{"formula": "CdHgZn2S4", "sg": "No. 38", "xc": "r2SCAN", "lowest optical phonon at the zone centre (negative if imaginary) [cm⁻¹]": 27.77, "mean lattice thermal conductivity at 300 K [W/(m K)]": 3.530, "mean lattice thermal conductivity at 300 K with a single isotope of each element [W/(m K)]": 3.646}